DFT results

* clean Mo(110), reaction HfCpCl3 → Hf(C5H5)Cl2* + Cl* (HfCpCl3 = trichloro(cyclopentadienyl)hafnium), surface cell area 1.12 nm², p = 10 Pa: transition-state theory on rev-vdW-DF2//r2SCAN+rVV10 (remark: this method missed its lab check on sticking probabilities; an upper limit; no saddle was found; the adsorbed molecule has a nearly broken bond) log10 of the net rate per site in s⁻¹, ignoring competing reactions (150 °C) 4.1, log10 of the net rate per site in s⁻¹, ignoring competing reactions (250 °C) 4.1, log10 of the net rate per site in s⁻¹, ignoring competing reactions (350 °C) 4.1, log10 of the net rate per site in s⁻¹, ignoring competing reactions (450 °C) 4.0
* amorphous ternary oxide containing indium and gallium in a mole ratio of 1 to 1, Ga atom (bonded to 4 O; 3.99 Å from the defect) at interstitial H (charge +1; as a hydroxyl; nearest metals Ga at 2.4 Å, In at 2.6 Å, Ga at 2.9 Å, In at 3.0 Å and In at 3.2 Å): r2SCAN (remark: such values missed their lab check; a learned potential made the glass) quadrupole coupling C_Q of ⁷¹Ga -18.7 MHz, field-gradient asymmetry η 0.84
* O-modified TiN(100) (2.8 O nm⁻² added to the bare surface), recoil ejection of TiO from the surface, entire TiO fragment knocked perpendicularly away from the surface, initially held by 5 Ti–N bonds with its Ti atom 1.65 Å lower than the highest atom, lateral cell area 0.71 nm², 0 K: RPBE on r2SCAN geometries (remark: not checked against measurements) frozen-atom removal energy (to take neutral TiO far away with every atom frozen) 6.48 eV
* aluminum in place of an tantalum atom in amorphous TaC, avg. over sites: RPBE on r2SCAN geometries (remark: not checked against measurements; a learned potential made the glass) substitution energy (against bulk Al and bulk Ta) 1.71 eV